Calculated properties

DFT (r2SCAN) predicts that an As interstitial in zinc-blende AlP [F-43m] has a distance from the As atom to its nearest neighbour, P (charge +1) of 2.27 Å, a distance from the As atom to its nearest neighbour, P (charge 0) of 2.28 Å and a distance from the As atom to its nearest neighbour, Al (charge -1) of 2.26 Å.

DD-RSH-CAM predicts that an As interstitial in zinc-blende InP has a distance from the As atom to its nearest neighbour, P (charge +3) of 2.47 Å.

hybrid DFT (HSE06) gives interstitial As in zinc-blende GaP [F-43m] (remark: the guest may have taken a host atom's site) a distance from the As atom to its nearest neighbour, P (charge +3) of 2.40 Å and a distance from the As atom to its nearest neighbour, P (charge +1) of 2.41 Å.